DFT results

CrN (space group I4/mmm), Cd substituting for Cr, 1 in 16 by HISS -> net spin magnetic moment per cell 2 μB, largest on-site spin moment 2.609 μB
FePtPdNi5 (space group Amm2), point defect Ga_Pt, 1 out of 4 by optPBE-vdW (remark: doubtful: the average over energy may be far from the value at the Fermi level itself, and can even change the other way) -> spin polarization near E_F -44.58 %